Relaxed structures from a DFT study of interstitial H near the interface of SiO2 on 4H-SiC(11-20)

They can include metastable forms and reference structures, such as a clean host or a free molecule. Learned potentials proposed many of the starting structures, and made any amorphous part.

A periodic cell (C80H5O57Si106, charge +1), relaxed in r2SCAN:
248
Lattice="10.6618 0 0 0 10.0772 0 0.455 0.5969 26.1351" pbc="T T T"
C 8.102 2.115 0.521
Si 2.802 0.16 0.62
C 2.823 2.08 0.585
C 6.417 9.52 0.612
Si 8.117 0.214 0.709
Si 4.569 5.19 0.715
C 4.549 7.08 0.659
C 10.048 7.224 0.743
Si 6.341 7.625 0.658
Si 1.018 2.636 0.766
Si 6.328 2.726 0.764
C 0.931 4.533 0.777
C 6.334 4.597 0.813
Si 9.919 5.355 0.78
C 1.085 9.517 0.758
Si 1.174 7.672 0.887
Si 9.018 2.732 2.131
Si 0.123 0.174 2.222
Si 5.445 0.152 2.157
Si 3.695 2.671 2.182
C 3.682 4.554 2.239
C 7.266 7.11 2.222
Si 3.716 7.715 2.248
Si 9.043 7.773 2.231
C 3.672 9.618 2.197
C 9.011 9.66 2.228
C 5.459 2.04 2.257
C 0.117 2.058 2.262
C 9.024 4.622 2.267
Si 1.909 5.165 2.285
Si 7.246 5.225 2.303
C 1.98 7.035 2.373
Si 2.797 0.169 3.745
C 2.791 2.061 3.742
C 8.13 2.09 3.721
C 6.353 9.618 3.725
Si 8.123 0.197 3.754
Si 1.009 2.682 3.791
Si 6.348 2.684 3.779
C 1.013 4.564 3.819
C 6.345 4.574 3.813
Si 4.574 5.201 3.779
Si 9.906 5.215 3.802
C 4.607 7.101 3.779
C 9.91 7.117 3.786
Si 1.031 7.721 3.821
Si 6.374 7.734 3.761
C 1.024 9.611 3.766
Si 0.128 0.17 5.304
Si 5.459 0.168 5.281
C 0.124 2.06 5.327
C 5.459 2.061 5.317
Si 3.681 2.684 5.29
Si 9.012 2.695 5.288
C 3.683 4.575 5.321
C 9.014 4.582 5.332
Si 1.908 5.204 5.336
Si 7.237 5.209 5.332
C 7.247 7.106 5.314
Si 3.694 7.725 5.308
Si 9.017 7.736 5.312
C 3.684 9.614 5.296
C 9.008 9.627 5.301
C 1.916 7.1 5.352
Si 2.793 0.169 6.835
Si 8.121 0.175 6.836
C 2.791 2.063 6.839
C 8.121 2.068 6.84
Si 6.351 7.729 6.842
C 6.345 9.617 6.836
Si 1.013 2.687 6.859
Si 6.344 2.687 6.852
C 1.017 4.576 6.876
C 6.347 4.576 6.87
Si 4.573 5.206 6.854
Si 9.904 5.21 6.858
C 4.577 7.101 6.853
C 9.906 7.107 6.857
Si 1.02 7.729 6.865
C 1.015 9.617 6.854
C 5.453 2.063 8.399
C 10.783 2.067 8.41
Si 3.676 2.685 8.376
Si 9.006 2.691 8.382
C 3.683 4.574 8.399
C 9.014 4.579 8.397
Si 1.909 5.206 8.402
Si 7.237 5.208 8.395
C 1.911 7.103 8.406
C 7.238 7.104 8.389
Si 3.686 7.726 8.38
Si 9.013 7.731 8.381
C 3.678 9.613 8.386
C 9.006 9.62 8.385
Si 5.454 10.247 8.375
Si 10.783 10.252 8.385
C 2.783 2.059 9.916
C 8.113 2.066 9.93
Si 1.008 2.69 9.948
Si 6.336 2.686 9.939
C 6.351 4.575 9.943
Si 4.576 5.199 9.932
Si 9.906 5.207 9.922
C 4.574 7.095 9.924
C 9.909 7.104 9.926
Si 1.016 7.734 9.918
Si 6.35 7.729 9.915
C 1.005 9.623 9.938
C 6.336 9.617 9.927
Si 2.786 10.244 9.918
Si 8.112 10.25 9.914
C 1.022 4.579 9.952
Si 3.663 2.675 11.446
Si 3.701 7.719 11.447
Si 9.011 7.739 11.438
C 5.439 2.067 11.494
C 10.767 2.083 11.519
Si 8.993 2.69 11.465
C 3.688 4.565 11.48
C 9.025 4.577 11.463
Si 1.919 5.201 11.482
Si 7.245 5.202 11.469
C 1.905 7.108 11.482
C 7.255 7.101 11.452
C 3.672 9.6 11.471
C 8.996 9.623 11.46
Si 5.441 10.252 11.463
Si 10.767 10.271 11.463
C 2.732 2.022 12.937
Si 0.908 7.787 12.906
C 8.081 2.049 13.007
Si 6.328 2.686 13.048
C 6.376 4.571 13.035
Si 4.596 5.146 13.024
Si 9.932 5.213 12.977
C 4.639 7.035 12.958
C 9.891 7.1 13.004
Si 6.387 7.74 12.97
C 0.982 9.624 13.023
C 6.303 9.627 13.002
Si 2.77 10.221 13.001
Si 8.08 10.232 12.994
Si 1.012 2.714 13.069
C 1.073 4.617 13.06
H 2.503 7.452 13.569
Si 3.569 2.576 14.463
Si 8.966 2.735 14.459
C 9.035 4.615 14.495
Si 7.283 5.296 14.516
C 7.256 7.16 14.526
Si 3.99 7.682 14.524
Si 9.004 7.708 14.55
C 3.738 9.506 14.513
C 8.982 9.561 14.481
Si 10.679 10.237 14.525
C 5.36 2.033 14.582
C 10.713 2.047 14.598
C 3.728 4.48 14.613
Si 1.998 5.264 14.604
C 2.111 7.185 14.57
Si 5.472 10.225 14.601
H 8.49 9.943 15.384
H 2.872 2.067 15.659
O 0.971 5.095 15.842
O 3.088 9.504 15.846
O 5.473 2.677 15.899
O 6.434 4.995 15.876
Si 10.016 5.321 15.932
O 9.718 6.936 15.852
O 4.812 7.26 15.862
O 0.57 9.496 15.873
O 6.224 9.471 15.858
O 8.447 2.343 15.979
O 0.335 2.45 15.999
Si 4.993 4.265 16.027
Si 6.363 7.832 16.035
Si 1.802 8.474 15.999
Si 9.678 2.808 16.966
O 9.605 4.433 17.231
O 1.672 7.597 17.325
O 4.359 4.604 17.452
O 7.032 7.487 17.459
O 9.676 2.061 18.356
Si 1.758 7.769 18.947
Si 4.575 4.257 19.015
Si 7.205 8.126 18.961
O 8.638 8.887 19.004
O 5.877 9.043 19.135
O 3.339 8.017 19.177
O 4.013 2.791 19.292
O 0.659 8.895 19.345
O 6.148 4.287 19.357
O 3.714 10.41 19.612
O 1.433 6.442 19.816
Si 4.425 9.008 19.847
Si 9.335 2.103 19.939
O 3.786 5.309 19.923
Si 9.876 9.203 20.026
O 1.72 1.98 20.248
O 7.781 2.421 20.189
O 7.221 7.078 20.176
Si 3.309 1.722 20.25
O 9.748 0.659 20.483
O 10.188 3.213 20.735
Si 6.889 3.673 20.666
Si 2.49 5.687 20.806
Si 1.008 2.967 21.315
O 7.75 4.847 21.343
O 1.773 4.385 21.409
O 9.761 8.385 21.402
O 4.612 8.627 21.401
Si 7.192 6.332 21.616
O 3.725 1.755 21.806
O 5.799 3.235 21.751
O 3.026 6.613 22.025
O 5.671 6.347 22.183
Si 4.423 7.36 22.392
Si 5.004 2.191 22.674
O 1.019 2.287 22.793
O 8.136 6.984 22.752
Si 9.009 8.34 22.828
O 5.913 0.91 22.981
O 8.008 9.569 23.125
Si 7.205 0.651 23.92
O 8.083 2.019 23.926
O 4.417 7.898 23.91
O 4.536 2.888 24.041
O 10.044 3.769 24.046
O 10.15 8.27 23.976
Si 0.86 3.126 24.166
O 2.226 4.015 24.342
O 7.591 4.557 24.434
Si 8.646 3.3 24.742
Si 3.641 3.662 25.122
Si 3.964 8.352 25.38
Si 10.307 8.979 25.411
O 6.48 10.463 25.376
O 4.319 5.092 25.53
Si 7.767 5.792 25.501
O 7.448 7.417 25.465
O 0.972 9.955 25.532
O 3.874 9.991 25.483
O 9.15 10.111 25.526
O 0.757 2.448 25.639
H 6.012 2.877 25.739
O 9.377 5.649 25.68
O 2.475 7.742 25.706
H 1.913 5.526 26.042

A periodic cell (C80H5O57Si106, charge -1), relaxed in r2SCAN:
248
Lattice="10.6618 0 0 0 10.0772 0 0.455 0.5969 26.1351" pbc="T T T"
C 8.104 2.115 0.514
Si 2.805 0.156 0.609
C 2.827 2.08 0.57
C 4.55 7.08 0.64
C 6.419 9.521 0.61
Si 8.12 0.212 0.708
Si 4.572 5.191 0.709
C 10.05 7.222 0.732
Si 6.343 7.626 0.654
C 1.086 9.514 0.744
Si 1.021 2.634 0.753
Si 6.33 2.726 0.762
C 0.934 4.531 0.767
C 6.338 4.599 0.807
Si 9.921 5.353 0.777
Si 1.175 7.67 0.878
Si 9.023 2.73 2.131
Si 0.128 0.171 2.217
Si 5.45 0.151 2.158
C 5.464 2.039 2.249
C 0.123 2.056 2.248
Si 3.699 2.669 2.176
C 3.687 4.554 2.229
C 7.271 7.109 2.212
Si 3.72 7.713 2.239
Si 9.048 7.772 2.228
C 3.676 9.618 2.184
C 9.016 9.659 2.222
C 9.029 4.621 2.26
Si 1.913 5.163 2.28
Si 7.25 5.225 2.301
C 1.984 7.034 2.36
Si 2.805 0.167 3.743
C 2.798 2.06 3.73
C 8.137 2.088 3.712
C 6.36 9.617 3.718
Si 8.132 0.195 3.757
Si 1.015 2.68 3.787
Si 6.354 2.682 3.779
C 1.02 4.562 3.809
C 6.353 4.573 3.805
Si 4.58 5.2 3.776
Si 9.913 5.213 3.802
C 4.614 7.1 3.763
C 9.918 7.115 3.776
Si 1.04 7.719 3.818
Si 6.382 7.732 3.761
C 1.031 9.609 3.756
Si 0.139 0.167 5.309
Si 5.47 0.166 5.286
C 0.134 2.058 5.316
C 5.469 2.06 5.309
Si 3.689 2.683 5.29
Si 9.021 2.693 5.291
C 3.692 4.573 5.31
C 9.023 4.58 5.325
Si 1.917 5.202 5.336
Si 7.247 5.208 5.334
C 1.926 7.099 5.339
C 7.258 7.104 5.303
Si 3.705 7.723 5.306
Si 9.029 7.733 5.317
C 3.693 9.613 5.285
C 9.018 9.625 5.295
Si 2.806 0.166 6.839
Si 8.135 0.171 6.846
C 2.802 2.061 6.827
C 8.133 2.066 6.832
C 4.591 7.1 6.835
C 9.92 7.106 6.85
Si 6.367 7.726 6.846
C 1.027 9.615 6.847
C 6.358 9.615 6.828
Si 1.023 2.685 6.862
Si 6.355 2.686 6.856
C 1.029 4.574 6.865
C 6.36 4.575 6.861
Si 4.584 5.205 6.855
Si 9.916 5.209 6.864
Si 1.036 7.726 6.87
C 5.466 2.062 8.39
C 10.796 2.064 8.399
Si 3.688 2.684 8.379
Si 9.02 2.688 8.389
C 3.697 4.573 8.387
C 9.029 4.577 8.391
Si 1.921 5.206 8.408
Si 7.253 5.208 8.401
C 1.927 7.102 8.393
C 7.258 7.103 8.377
Si 3.704 7.723 8.381
Si 9.034 7.727 8.398
C 3.692 9.612 8.373
C 9.022 9.617 8.382
Si 5.469 10.244 8.384
Si 10.799 10.247 8.4
C 2.796 2.057 9.901
C 8.127 2.061 9.921
Si 6.352 2.686 9.944
C 1.037 4.575 9.941
C 6.368 4.574 9.934
Si 4.592 5.204 9.934
Si 9.924 5.208 9.934
C 4.602 7.097 9.898
C 9.933 7.104 9.925
Si 1.044 7.728 9.94
Si 6.378 7.725 9.924
C 1.021 9.62 9.937
C 6.355 9.616 9.92
Si 2.8 10.239 9.926
Si 8.134 10.241 9.935
Si 1.02 2.687 9.953
Si 3.676 2.68 11.442
C 7.295 7.103 11.44
Si 3.721 7.71 11.445
C 5.452 2.068 11.481
C 10.78 2.075 11.503
Si 9.01 2.688 11.466
C 3.703 4.563 11.462
C 9.04 4.573 11.458
Si 1.937 5.217 11.486
Si 7.264 5.208 11.476
C 1.943 7.109 11.453
Si 9.065 7.724 11.49
C 3.688 9.602 11.455
C 9.017 9.615 11.47
Si 10.793 10.25 11.502
Si 5.452 10.25 11.469
C 2.742 2.031 12.912
C 4.682 7.036 12.901
C 8.086 2.046 12.985
Si 1.027 2.735 13.049
Si 6.339 2.692 13.045
C 1.086 4.617 13.044
C 6.386 4.575 13.027
Si 4.606 5.167 13.013
Si 9.955 5.224 12.99
C 9.967 7.092 13.014
Si 1.085 7.729 13.033
Si 6.416 7.74 12.972
C 1.002 9.619 13.043
C 6.315 9.632 12.995
Si 2.771 10.223 13.002
Si 8.097 10.225 13.018
Si 3.572 2.585 14.443
Si 8.971 2.735 14.432
Si 3.876 7.672 14.416
C 10.718 2.089 14.548
C 9.029 4.593 14.487
Si 7.306 5.332 14.507
C 2.14 7.171 14.487
C 7.321 7.187 14.501
C 3.722 9.508 14.482
C 8.998 9.602 14.51
C 5.364 2.034 14.57
C 3.722 4.486 14.592
Si 1.983 5.335 14.603
Si 9.168 7.729 14.641
Si 5.445 10.212 14.593
Si 10.708 10.284 14.57
H 10.786 8.06 15.09
H 8.479 9.98 15.396
H 2.875 2.055 15.63
O 4.796 7.242 15.732
O 0.918 5.116 15.822
Si 1.572 8.45 15.845
O 3.037 9.374 15.772
O 6.204 9.465 15.849
O 0.346 2.507 15.949
O 5.476 2.695 15.884
O 6.442 5.009 15.862
O 8.462 2.291 15.951
Si 4.993 4.29 15.977
Si 9.961 5.263 15.972
Si 6.326 7.812 15.957
O 0.715 9.891 15.999
O 9.427 6.784 16.052
Si 9.695 2.744 16.931
O 9.598 4.341 17.271
O 1.491 7.664 17.276
O 4.35 4.618 17.415
O 6.923 7.48 17.44
O 9.694 1.967 18.323
Si 1.67 7.824 18.856
Si 7.141 8.131 18.906
Si 4.539 4.3 18.972
O 8.579 8.894 18.984
O 3.261 8.054 19.113
O 5.829 9.064 19.13
O 4.013 2.826 19.295
O 6.101 4.364 19.363
O 0.61 8.953 19.368
O 3.677 10.44 19.597
O 1.369 6.5 19.769
Si 4.359 9.017 19.791
Si 9.302 2.095 19.881
O 3.716 5.338 19.874
Si 9.811 9.219 20.005
O 7.753 2.473 20.095
Si 3.292 1.754 20.228
O 1.704 2.019 20.227
O 7.173 7.104 20.154
O 9.645 0.663 20.509
Si 6.87 3.707 20.623
O 10.145 3.208 20.694
Si 2.419 5.736 20.742
Si 0.968 3.004 21.274
O 7.725 4.872 21.33
O 1.698 4.438 21.367
O 9.704 8.387 21.384
O 4.538 8.633 21.356
Si 7.148 6.355 21.582
O 5.818 3.227 21.734
O 3.708 1.782 21.791
O 2.972 6.623 21.992
O 5.623 6.357 22.15
Si 4.37 7.369 22.347
Si 4.996 2.203 22.648
O 8.078 6.999 22.743
O 1.003 2.325 22.758
Si 8.971 8.342 22.813
O 5.889 0.915 22.983
O 7.984 9.576 23.134
Si 7.184 0.661 23.916
O 8.071 2.025 23.922
O 4.382 7.901 23.875
O 4.539 2.905 24.021
O 10.037 3.776 24.044
O 10.119 8.268 23.962
Si 0.859 3.139 24.144
O 2.228 4.024 24.326
O 7.591 4.56 24.43
Si 8.641 3.301 24.739
Si 3.642 3.666 25.108
Si 3.959 8.348 25.357
Si 10.3 8.974 25.398
O 6.473 10.473 25.378
O 4.321 5.095 25.521
Si 7.768 5.795 25.497
O 7.451 7.419 25.459
O 0.969 9.949 25.516
O 3.87 9.988 25.467
O 9.152 10.114 25.521
O 0.767 2.451 25.615
H 6.015 2.886 25.732
O 9.378 5.652 25.674
O 2.472 7.74 25.693
H 1.915 5.527 26.033

A periodic cell (C80H5O57Si106, charge -1), relaxed in r2SCAN:
248
Lattice="10.6618 0 0 0 10.0772 0 0.455 0.5969 26.1351" pbc="T T T"
C 8.104 2.117 0.522
Si 2.805 0.159 0.624
C 2.825 2.082 0.585
C 6.419 9.523 0.616
Si 8.12 0.214 0.716
Si 4.572 5.191 0.722
C 4.552 7.081 0.661
C 10.051 7.225 0.741
Si 6.344 7.627 0.665
Si 1.02 2.637 0.77
Si 6.33 2.728 0.77
C 0.933 4.534 0.778
C 6.338 4.6 0.815
Si 9.921 5.356 0.786
C 1.087 9.517 0.757
Si 1.176 7.673 0.891
Si 9.021 2.733 2.141
Si 0.127 0.174 2.228
Si 5.449 0.153 2.166
Si 3.697 2.672 2.189
C 3.685 4.556 2.239
C 7.27 7.111 2.22
Si 9.047 7.774 2.237
C 3.675 9.62 2.196
C 9.014 9.662 2.228
C 5.462 2.042 2.257
C 0.12 2.059 2.261
C 9.028 4.624 2.267
Si 1.912 5.165 2.292
Si 7.249 5.227 2.311
Si 3.72 7.715 2.255
C 1.983 7.036 2.372
C 2.794 2.062 3.74
C 8.133 2.091 3.719
C 6.357 9.619 3.724
Si 2.801 0.17 3.754
Si 8.128 0.198 3.763
Si 1.012 2.683 3.799
Si 6.351 2.685 3.788
C 1.017 4.565 3.818
C 6.35 4.576 3.813
Si 4.578 5.202 3.788
Si 9.91 5.215 3.81
C 4.612 7.102 3.776
C 9.915 7.118 3.783
Si 1.036 7.722 3.829
Si 6.38 7.735 3.77
C 1.028 9.612 3.765
Si 0.133 0.17 5.316
Si 5.465 0.17 5.292
C 0.128 2.061 5.326
C 5.464 2.063 5.316
Si 3.685 2.686 5.3
Si 9.016 2.696 5.299
C 3.688 4.576 5.318
C 9.019 4.583 5.329
Si 1.913 5.204 5.346
Si 7.242 5.21 5.345
C 1.922 7.101 5.349
C 7.253 7.108 5.309
Si 3.7 7.726 5.316
Si 9.024 7.736 5.323
C 3.688 9.615 5.293
C 9.013 9.627 5.3
Si 2.798 0.17 6.845
Si 8.127 0.175 6.849
C 2.795 2.064 6.836
C 8.126 2.068 6.838
C 4.585 7.103 6.844
C 6.35 9.619 6.832
Si 1.017 2.688 6.872
Si 6.348 2.692 6.865
C 1.024 4.577 6.873
C 6.356 4.58 6.869
Si 4.581 5.206 6.865
Si 9.909 5.21 6.869
C 9.913 7.108 6.854
Si 1.028 7.728 6.878
Si 6.36 7.729 6.851
C 1.02 9.617 6.852
C 5.46 2.071 8.396
C 10.787 2.066 8.409
Si 3.683 2.69 8.386
Si 9.01 2.693 8.396
C 3.694 4.577 8.394
C 9.02 4.58 8.388
Si 1.92 5.207 8.416
Si 7.241 5.208 8.424
C 1.917 7.104 8.402
C 7.248 7.106 8.379
Si 3.693 7.725 8.387
Si 9.022 7.727 8.399
C 3.684 9.615 8.378
C 9.013 9.617 8.383
Si 10.789 10.249 8.402
Si 5.459 10.255 8.386
C 2.786 2.057 9.908
C 8.117 2.06 9.925
C 1.032 4.577 9.942
Si 4.6 5.202 9.944
Si 9.918 5.198 9.929
C 4.585 7.099 9.903
C 9.919 7.1 9.926
Si 1.027 7.726 9.944
Si 6.358 7.736 9.915
C 1.012 9.619 9.937
C 6.34 9.623 9.915
Si 2.79 10.242 9.927
Si 8.118 10.248 9.927
Si 1.013 2.691 9.963
Si 6.347 2.708 9.954
C 6.374 4.59 9.962
Si 3.667 2.682 11.447
C 9.061 4.537 11.427
C 7.261 7.139 11.428
Si 3.701 7.708 11.441
C 5.439 2.058 11.479
C 10.78 2.072 11.52
Si 9.008 2.682 11.467
C 3.681 4.563 11.461
Si 1.916 5.206 11.496
C 1.926 7.102 11.466
Si 9.042 7.739 11.474
C 3.675 9.6 11.461
C 9.007 9.627 11.46
Si 5.438 10.253 11.462
Si 10.784 10.257 11.489
Si 7.308 5.24 11.58
C 2.736 2.037 12.928
C 4.644 7.03 12.91
C 8.083 2.045 13.007
Si 6.314 2.673 13.048
C 6.311 4.515 13.018
Si 4.581 5.144 13.011
Si 9.873 5.238 12.989
H 8.114 5.837 12.977
C 9.962 7.127 13.019
Si 1.072 7.742 13.023
Si 6.382 7.751 12.965
C 1.003 9.619 13.021
C 6.297 9.64 13
Si 2.765 10.236 13
Si 8.081 10.229 13.001
Si 1.016 2.736 13.077
C 1.063 4.629 13.062
Si 7.339 5.329 14.382
Si 3.854 7.672 14.409
Si 3.565 2.6 14.459
Si 8.976 2.715 14.469
C 9.076 4.557 14.536
C 2.071 7.202 14.544
C 7.248 7.198 14.53
Si 9.015 7.704 14.548
C 3.718 9.516 14.488
C 8.99 9.562 14.482
Si 10.7 10.214 14.526
C 5.349 2.031 14.585
C 10.727 2.023 14.602
C 3.715 4.501 14.604
Si 1.98 5.318 14.61
Si 5.441 10.222 14.601
H 8.499 9.948 15.383
H 2.862 2.082 15.648
O 6.466 5.033 15.794
O 4.742 7.266 15.759
O 3.047 9.483 15.813
O 5.479 2.707 15.888
O 0.972 5.059 15.863
Si 10.018 5.294 15.94
O 9.7 6.911 15.874
O 0.551 9.454 15.884
O 6.176 9.474 15.872
O 8.454 2.301 15.994
O 0.344 2.42 16.014
Si 5.035 4.314 15.963
Si 6.283 7.821 15.986
Si 1.78 8.401 15.961
Si 9.686 2.797 16.955
O 9.616 4.412 17.265
O 4.413 4.641 17.419
O 1.669 7.608 17.36
O 6.923 7.487 17.454
O 9.684 2.046 18.36
Si 7.172 8.126 18.925
Si 4.581 4.286 18.969
Si 1.743 7.792 18.952
O 8.619 8.875 18.986
O 3.322 8.033 19.235
O 5.876 9.073 19.18
O 4.019 2.818 19.271
O 6.141 4.319 19.375
O 0.647 8.918 19.373
O 3.717 10.433 19.626
O 1.413 6.47 19.841
Si 9.326 2.105 19.924
O 3.768 5.315 19.895
Si 4.418 9.027 19.866
Si 9.847 9.208 20.01
Si 3.316 1.757 20.231
O 1.723 2 20.242
O 7.775 2.441 20.186
O 7.209 7.088 20.163
O 9.703 0.657 20.493
O 10.179 3.206 20.744
Si 6.892 3.695 20.662
Si 2.485 5.7 20.79
Si 1.005 2.98 21.307
O 7.759 4.865 21.344
O 1.766 4.399 21.407
O 9.733 8.391 21.395
O 4.602 8.654 21.43
Si 7.189 6.348 21.598
O 3.73 1.8 21.793
O 5.823 3.257 21.773
O 3.033 6.606 22.024
O 5.67 6.356 22.174
Si 4.421 7.366 22.39
Si 5.007 2.213 22.67
O 1.025 2.299 22.789
O 8.119 6.996 22.752
Si 8.996 8.35 22.823
O 5.904 0.924 22.986
O 7.997 9.577 23.132
Si 7.196 0.661 23.923
O 8.082 2.025 23.929
O 4.417 7.887 23.917
O 4.534 2.896 24.044
O 10.045 3.77 24.049
O 10.14 8.28 23.971
Si 0.864 3.132 24.164
O 2.228 4.024 24.343
O 7.596 4.561 24.436
Si 8.648 3.302 24.749
Si 3.641 3.667 25.128
Si 3.966 8.35 25.385
Si 10.306 8.98 25.411
O 6.478 10.47 25.38
O 4.322 5.096 25.533
Si 7.77 5.795 25.507
O 7.45 7.42 25.466
O 0.972 9.956 25.529
O 3.874 9.99 25.483
O 9.152 10.115 25.527
O 0.764 2.451 25.635
H 6.017 2.886 25.74
O 9.381 5.654 25.68
O 2.475 7.744 25.706
H 1.915 5.528 26.044

A periodic cell (C80H5O57Si106, charge -1), relaxed in r2SCAN:
248
Lattice="10.6618 0 0 0 10.0772 0 0.455 0.5969 26.1351" pbc="T T T"
C 8.099 2.118 0.521
Si 2.801 0.159 0.621
C 2.819 2.083 0.585
C 6.414 9.524 0.617
Si 8.115 0.215 0.715
Si 4.567 5.192 0.721
C 4.548 7.082 0.66
C 10.046 7.226 0.739
Si 6.34 7.628 0.665
Si 1.015 2.638 0.77
Si 6.325 2.729 0.77
C 0.928 4.535 0.776
C 6.333 4.601 0.814
Si 9.916 5.357 0.785
C 1.082 9.518 0.754
Si 1.172 7.673 0.887
Si 9.017 2.734 2.139
Si 0.123 0.175 2.225
Si 5.445 0.154 2.165
Si 3.693 2.673 2.188
C 3.681 4.557 2.238
C 7.267 7.112 2.22
Si 9.043 7.775 2.236
C 3.671 9.621 2.192
C 9.011 9.663 2.227
C 5.458 2.042 2.256
C 0.115 2.059 2.26
C 9.023 4.625 2.266
Si 1.908 5.167 2.289
Si 7.245 5.228 2.31
Si 3.716 7.717 2.253
C 1.979 7.037 2.368
Si 2.798 0.171 3.749
C 2.79 2.064 3.737
C 8.13 2.092 3.718
C 6.354 9.62 3.723
Si 8.125 0.199 3.761
Si 1.009 2.684 3.797
Si 6.347 2.686 3.786
C 1.014 4.566 3.815
C 6.346 4.577 3.811
Si 4.574 5.204 3.786
Si 9.907 5.217 3.808
C 4.609 7.104 3.774
C 9.912 7.119 3.781
Si 1.034 7.723 3.825
Si 6.376 7.736 3.769
C 1.025 9.613 3.76
Si 0.132 0.171 5.312
Si 5.462 0.171 5.29
C 0.126 2.062 5.322
C 5.461 2.064 5.314
Si 3.682 2.688 5.297
Si 9.014 2.697 5.296
C 3.685 4.578 5.316
C 9.016 4.584 5.328
Si 1.91 5.207 5.342
Si 7.239 5.212 5.341
C 1.919 7.102 5.342
C 7.25 7.109 5.309
Si 3.697 7.728 5.316
Si 9.021 7.737 5.321
C 3.687 9.617 5.286
C 9.011 9.629 5.297
Si 2.799 0.17 6.838
Si 8.127 0.176 6.845
C 2.794 2.067 6.831
C 8.123 2.07 6.834
C 4.581 7.107 6.844
C 1.02 9.619 6.844
C 6.35 9.621 6.829
Si 1.016 2.689 6.867
Si 6.346 2.691 6.862
C 1.02 4.577 6.868
C 6.351 4.58 6.866
Si 4.576 5.213 6.863
Si 9.908 5.213 6.866
C 9.911 7.11 6.851
Si 1.028 7.73 6.871
Si 6.354 7.732 6.851
C 5.459 2.069 8.395
C 10.786 2.063 8.399
Si 3.68 2.695 8.383
Si 9.013 2.693 8.389
C 3.69 4.582 8.392
C 9.018 4.581 8.39
Si 1.914 5.21 8.41
Si 7.242 5.216 8.404
C 1.917 7.105 8.39
C 7.243 7.109 8.381
Si 3.696 7.727 8.4
Si 9.017 7.732 8.393
C 3.684 9.618 8.365
C 9.016 9.621 8.376
Si 5.46 10.249 8.385
Si 10.792 10.248 8.395
C 2.784 2.071 9.898
C 8.122 2.069 9.924
Si 1.012 2.69 9.95
Si 6.346 2.697 9.947
C 1.023 4.566 9.935
C 6.359 4.585 9.937
Si 4.579 5.225 9.944
Si 9.916 5.212 9.928
C 4.577 7.113 9.928
C 9.913 7.106 9.915
Si 1.026 7.724 9.93
Si 6.349 7.731 9.93
C 1.016 9.623 9.93
C 6.356 9.623 9.915
Si 8.126 10.247 9.922
Si 2.798 10.258 9.911
C 1.897 7.059 11.416
C 7.284 7.11 11.447
C 3.71 9.661 11.403
C 5.456 2.078 11.487
C 10.778 2.085 11.51
Si 3.666 2.671 11.451
Si 9.01 2.695 11.467
C 3.696 4.556 11.467
C 9.037 4.582 11.46
Si 1.925 5.199 11.475
Si 7.26 5.214 11.473
Si 9.061 7.734 11.474
Si 3.649 7.763 11.516
C 9.005 9.623 11.455
Si 5.451 10.266 11.453
Si 10.782 10.262 11.484
C 2.741 2.009 12.922
C 4.674 7.019 12.917
H 2.827 8.376 12.902
C 8.093 2.045 12.996
Si 6.341 2.692 13.047
C 6.386 4.568 13.025
Si 4.602 5.159 13.012
Si 9.962 5.243 12.976
C 9.978 7.12 13.007
Si 6.384 7.736 12.963
Si 1.163 7.768 13.012
C 0.966 9.644 13.017
C 6.298 9.633 13
Si 2.778 10.149 13.002
Si 8.084 10.223 12.996
Si 1.035 2.714 13.072
C 1.086 4.615 13.058
Si 3.572 2.576 14.436
Si 8.979 2.731 14.444
Si 3.845 7.696 14.394
C 9.04 4.608 14.483
Si 7.291 5.302 14.5
C 7.276 7.159 14.508
Si 9.04 7.697 14.523
C 8.985 9.554 14.48
Si 10.692 10.216 14.518
C 5.372 2.043 14.578
C 10.719 2.032 14.6
C 3.727 4.487 14.597
Si 1.992 5.318 14.623
C 2.068 7.177 14.603
C 3.739 9.541 14.579
Si 5.459 10.226 14.617
H 8.48 9.92 15.381
H 2.888 2.068 15.642
O 4.771 7.256 15.742
O 0.954 5.01 15.845
O 5.477 2.698 15.896
O 6.44 5.005 15.867
Si 10.015 5.304 15.92
O 9.71 6.915 15.862
O 0.57 9.464 15.869
O 3.075 9.474 15.908
O 6.237 9.462 15.86
O 8.439 2.339 15.966
O 0.329 2.414 16.019
Si 4.988 4.288 15.986
Si 6.3 7.81 15.972
Si 1.79 8.402 15.989
Si 9.669 2.801 16.946
O 9.586 4.42 17.231
O 4.359 4.621 17.432
O 6.944 7.47 17.44
O 1.626 7.606 17.386
O 9.654 2.061 18.354
Si 7.166 8.111 18.915
Si 4.547 4.285 18.986
Si 1.718 7.796 18.973
O 8.606 8.873 18.987
O 3.297 8.034 19.248
O 5.859 9.045 19.158
O 3.985 2.822 19.298
O 6.112 4.319 19.372
O 0.633 8.932 19.394
O 3.727 10.435 19.632
Si 9.303 2.111 19.921
O 3.745 5.327 19.904
O 1.387 6.477 19.868
Si 4.409 9.018 19.863
Si 9.827 9.213 20.017
Si 3.296 1.744 20.248
O 7.752 2.443 20.18
O 7.203 7.078 20.157
O 1.702 1.977 20.255
O 9.675 0.664 20.491
O 10.163 3.207 20.74
Si 6.866 3.694 20.66
Si 2.464 5.702 20.806
Si 0.987 2.971 21.31
O 7.74 4.857 21.343
O 1.753 4.389 21.408
O 9.714 8.397 21.4
O 4.6 8.644 21.426
Si 7.177 6.344 21.595
O 3.706 1.786 21.811
O 5.797 3.25 21.765
O 3.02 6.603 22.041
O 5.657 6.348 22.171
Si 4.413 7.362 22.392
Si 4.991 2.207 22.674
O 1.006 2.293 22.793
O 8.106 6.993 22.75
Si 8.98 8.347 22.828
O 5.895 0.923 22.987
O 7.982 9.574 23.139
Si 7.186 0.663 23.925
O 8.073 2.026 23.928
O 4.418 7.887 23.917
O 4.53 2.896 24.048
O 10.128 8.276 23.973
O 10.038 3.772 24.05
Si 0.855 3.13 24.166
O 2.221 4.02 24.34
O 7.59 4.562 24.436
Si 8.64 3.302 24.75
Si 3.634 3.668 25.129
Si 3.963 8.351 25.384
Si 10.3 8.98 25.411
O 6.471 10.474 25.383
O 4.315 5.097 25.532
Si 7.765 5.796 25.507
O 7.445 7.42 25.466
O 0.966 9.955 25.525
O 3.869 9.991 25.479
O 9.147 10.117 25.527
O 0.757 2.451 25.637
H 6.012 2.887 25.74
O 9.375 5.655 25.68
O 2.472 7.745 25.702
H 1.91 5.529 26.041
